Calculated properties

crystal & space group & system & method & remark & work function [eV] \\
\hline
Mo2SSeTe2 & - & Bi substituting for Se in a sheet, 1 in 6 & LDA & doubtful & 5.21 \\
Pd$_{4}$Au$_{3}$ intermetallic & Immm, orthorhombic & (010) surface, slab thickness = 3.9 Å & HISS & - & 5.00 \\
HfTe4 & P4/mcc & (110) surface, 18.4 Å film & r²SCAN & - & 4.53 \\
tantalum monophosphide (TaP) & I4$_{1}$md, tetragonal & (100) surface, slab thickness = 9.9 Å & HLE17 & - & 5.49 \\
La$_{2}$In intermetallic & Pnma, orthorhombic & (001) surface, slab thickness = 14.6 Å & HSE06 & - & 3.23 \\
Ir$_{3}$Zn$_{7}$ intermetallic & C2/m, monoclinic & (110) surface, slab thickness = 14.7 Å & HSE06 & - & 4.22 \\
Hf4CoAg & P4/mmm & (110) surface, 4.5 Å film & r²SCAN & doubtful & 3.92 \\
tungsten silicide WSi & P4/nmm, tetragonal & (101) surface, slab thickness = 11.0 Å & HISS & - & 4.87 \\